Calculated properties

SCAN+rVV10 predicts that Li2HgGeS2Se2 (space group Fmm2) has a CBM effective mass of 0.19 m₀.
DFT-r2SCAN predicts that B4 MgSe (-1.5% [11-20] uniaxial strain) has a CBM effective mass of 0.22 m₀.
HISS gives C3H3N7S3 (space group P-1) (remark: doubtful) a CBM effective mass of 1.55 m₀.
DFT-PBEsol predicts that BeCdHgSe3 (space group P3m1) (ε_biax = -1% in the (0001) plane) (remark: doubtful: the gap is so narrow that the bands may be inverted) has a CBM effective mass of 0.04 m₀.
r2SCAN+SOC predicts that Li2Al2SiS6 (space group Cc) has a CBM effective mass of 0.42 m₀.
DFT-PBEsol predicts that CaTlO6I (space group P312) has a CBM effective mass of 0.40 m₀.
HSE06+D3(BJ) gives ZrSSe (space group Pmn21) a CBM effective mass of 0.54 m₀.
DFT-PBEsol predicts that CuMnO2 (space group P-1) (biaxially strained by +2% in the (001) plane, cell otherwise fixed) has a CBM effective mass of 0.87 m₀.
DFT-PBEsol gives RaAs2O6 (space group P-31m) a CBM effective mass of 0.40 m₀.
DFT-r2SCAN gives La3Y2GaO9 (space group P3m1) a CBM effective mass of 0.88 m₀.
HSE06+D3(BJ) gives C5H4N2O2 (space group P2_1/m) (P = 3 GPa) a CBM effective mass of 2.45 m₀.
DFT-HSE06 predicts that In4C2SSe (space group I-4) has a CBM effective mass of 0.10 m₀.
rMS-RPBEl predicts that Al6MoO12 (space group R-3) (remark: doubtful) has a CBM effective mass of 6.35 m₀.
HSE06+D3 predicts that GeF4 (space group C2/c) (+1% biaxial strain in the (010) plane) has a CBM effective mass of 0.73 m₀.
DFT-PBEsol predicts that Pb2Cd2S3Se (space group R3m) has a CBM effective mass of 0.22 m₀.
DFT-r2SCAN predicts that Ba4Bi2S (space group I4/mmm) (P = 1.5 GPa) (remark: doubtful: two programs disagree under PBEsol) has a CBM effective mass of 0.28 m₀.
mBJ gives AgZnGaS3 (space group Cm) (ε_biax = +1% in the (001) plane) a CBM effective mass of 0.28 m₀.
r2SCAN+D3(BJ)-ATM gives monoclinic Cu2SiS3 (under +1.8% shear between [100] and [010]) a CBM effective mass of 0.28 m₀.
DFT-PBEsol gives B6As5Sb (space group Cm) (in the B6P5Sb lattice) (remark: doubtful) a CBM effective mass of 0.29 m₀.
DFT-r2SCAN predicts that arsenopyrite-type IrN2 (remark: doubtful: the differences between the cells may be largely numerical noise or rounding) has a CBM effective mass of 1.48 m₀.
mTASK gives AuPF6 (space group C2/c) a CBM effective mass of 1.34 m₀.
DFT-PBEsol predicts that Sr3Ga3Ge2TaO14 (space group P321) (ε_biax = +3% in the (0001) plane) has a CBM effective mass of 0.40 m₀.
DFT-r2SCAN gives Li2BaGeS3Se (space group Cm) a CBM effective mass of 0.44 m₀.
DFT (LDA) predicts that W2Mo2SeTe7 (space group P3m1) has a CBM effective mass of 0.76 m₀.
DFT-r2SCAN gives Li4Sn2S5O (space group Cm) a CBM effective mass of 0.35 m₀.
DFT-r2SCAN predicts that Rb2LiAuH6 (space group I4/mmm) has a CBM effective mass of 0.95 m₀.
mBJ predicts that cubic perovskite TlMnF3 (-1% [001] uniaxial strain) has a CBM effective mass of 0.52 m₀.
DFT-PBEsol predicts that LaScAl2O6 (space group Imm2) (ε_biax = -0.8% in the (001) plane) has a CBM effective mass of 1.61 m₀.
DFT-HSE06 predicts that cotunnite (PbCl2) (under +2.25% shear between [010] and [100]) has a CBM effective mass of 0.92 m₀.
TM gives Al6NP4As (space group P3m1) a CBM effective mass of 0.23 m₀.
rVV10 gives C8H10N14O4 (space group P-1) (ε_biax = -2% in the (001) plane) (remark: doubtful) a CBM effective mass of 2.72 m₀.
rVV10 gives C24H20Si (space group P-421c) (+1% biaxial strain in the (110) plane, other dimensions held) (remark: doubtful: the cell isn't fully relaxed) a CBM effective mass of 1.81 m₀.